r²SCAN gives Cr3Si-type trimolybdenum silicide (remark: doubtful) a density of states within about 0.2 eV of the Fermi level of 0.462 states/eV per atom.
PBE predicts that TiW2 (P-3m1) has a density of states within about 0.2 eV of the Fermi level of 1.068 states/eV per atom and a mean Fermi velocity of 3.642 10⁵ m/s.
PBE predicts that AgCo2W (P4/mmm) has a density of states within about 0.2 eV of the Fermi level of 1.307 states/eV per atom and a mean Fermi velocity of 2.111 10⁵ m/s.
r²SCAN predicts that hcp cadmium (+0.75% biaxial strain in the (10-10) plane) (remark: doubtful) has a density of states within about 0.2 eV of the Fermi level of 0.219 states/eV per atom and an energy relative to the unstrained cell of 0.588 meV/atom.
LDA predicts that indium(I) iodide (P63/mmc) (on the lattice of LaI) has a density of states within about 0.2 eV of the Fermi level of 0.183 states/eV per atom and a mean Fermi velocity of 6.373 10⁵ m/s.
rev-vdW-DF2 predicts that Cd3Pd2 (P-3m1) has a density of states within about 0.2 eV of the Fermi level of 0.380 states/eV per atom.
revPBE predicts that cubic scandium nitride has a density of states within about 0.2 eV of the Fermi level of 0.021 states/eV per atom.
r²SCAN predicts that β-Sn (I41/amd) (+3% biaxial strain in the (001) plane) has a density of states within about 0.2 eV of the Fermi level of 0.469 states/eV per atom, a mean Fermi velocity of 13.10 10⁵ m/s, a Drude plasma energy (mean over directions) of 9.015 eV, a Drude plasma energy (in the basal plane) of 9.290 eV, a Drude plasma energy (along c) of 8.437 eV and a resistivity times mean free path, ρλ (mean over directions) of 8.600 10⁻¹⁶ Ω m².
PBE predicts that CdMg2Bi2 (P-3m1) has a density of states within about 0.2 eV of the Fermi level of 0.302 states/eV per atom.
r²SCAN+D3(BJ)-ATM gives ditungsten nitride (I41/amd) a density of states within about 0.2 eV of the Fermi level of 0.533 states/eV per atom, a Drude plasma energy (mean over directions) of 5.714 eV, a Drude plasma energy (in the basal plane) of 5.947 eV, a Drude plasma energy (along c) of 5.216 eV, a resistivity times mean free path, ρλ (mean over directions) of 8.445 10⁻¹⁶ Ω m² and a resistivity times mean free path, ρλ (in the basal plane) of 7.941 10⁻¹⁶ Ω m².
LDA gives C3Ta2V (P-3m1) a density of states within about 0.2 eV of the Fermi level of 0.423 states/eV per atom.
r²SCAN gives alpha-diplatinum silicide a density of states within about 0.2 eV of the Fermi level of 0.234 states/eV per atom and a mean Fermi velocity of 11.19 10⁵ m/s.
PBE gives WTaCSi (P3m1) (on the lattice of WMoCSi) a density of states within about 0.2 eV of the Fermi level of 0.636 states/eV per atom and a mean Fermi velocity of 2.863 10⁵ m/s.
PBEsol gives AlB2-type hafnium diboride (-1.6% uniaxial strain along [0001]) a density of states within about 0.2 eV of the Fermi level of 0.105 states/eV per atom, a Drude plasma energy (mean over directions) of 4.676 eV, a Drude plasma energy (in the basal plane) of 4.798 eV, a Drude plasma energy (along c) of 4.424 eV, a resistivity times mean free path, ρλ (mean over directions) of 22.12 10⁻¹⁶ Ω m² and a resistivity times mean free path, ρλ (in the basal plane) of 20.84 10⁻¹⁶ Ω m².
WC predicts that Cd4Sr (I4/mmm) has a density of states within about 0.2 eV of the Fermi level of 0.497 states/eV per atom.
r²SCAN+SOC predicts that CN2NbTi2 (I4mm) (on the lattice of Ti2VCN2) has a density of states within about 0.2 eV of the Fermi level of 0.283 states/eV per atom.
PBE gives CoGa (Pm-3m) (on the lattice of RuGa) a density of states within about 0.2 eV of the Fermi level of 0.676 states/eV per atom, a mean Fermi velocity of 3.004 10⁵ m/s, a spin polarisation near the Fermi level of 42.83 % and a largest spin moment on one atom of 0.294 μB.
revPBE gives AlNTi2 MAX phase (-2.4% biaxial strain in the (0001) plane) a density of states within about 0.2 eV of the Fermi level of 0.445 states/eV per atom.
LDA gives CsCl-type rhodium aluminide (-1% uniaxial strain along [111]) a density of states within about 0.2 eV of the Fermi level of 0.249 states/eV per atom, a mean Fermi velocity of 5.410 10⁵ m/s, a Drude plasma energy (mean over directions) of 5.001 eV, a Drude plasma energy (in the basal plane) of 5.011 eV, a Drude plasma energy (along c) of 4.981 eV and a resistivity times mean free path, ρλ (mean over directions) of 16.67 10⁻¹⁶ Ω m².
PBEsol gives Os (P63/mmc) (+1.6% biaxial strain in the (0001) plane, other dimensions held) a density of states within about 0.2 eV of the Fermi level of 0.612 states/eV per atom, a mean Fermi velocity of 7.711 10⁵ m/s, a Drude plasma energy (mean over directions) of 8.269 eV, a Drude plasma energy (in the basal plane) of 7.718 eV, a Drude plasma energy (along c) of 9.274 eV and a resistivity times mean free path, ρλ (mean over directions) of 5.669 10⁻¹⁶ Ω m².
LDA predicts that HfSiW (P3m1) has a density of states within about 0.2 eV of the Fermi level of 0.465 states/eV per atom and a mean Fermi velocity of 3.866 10⁵ m/s.
WC gives dimolybdenum nitride (P42/mnm) a density of states within about 0.2 eV of the Fermi level of 0.724 states/eV per atom.
PBE gives SrCd2Si2 (P-3m1) a density of states within about 0.2 eV of the Fermi level of 0.668 states/eV per atom.
PBEsol gives scandium arsenide (Fm-3m) (on the lattice of ScS) a density of states within about 0.2 eV of the Fermi level of 0.138 states/eV per atom, a shear modulus (Hill average) of 75.12 GPa, a Young's modulus (Hill average) of 195.1 GPa, an elastic constant C11 of 386.1 GPa, an elastic constant C12 of 48.94 GPa and an elastic constant C44 of 40.67 GPa.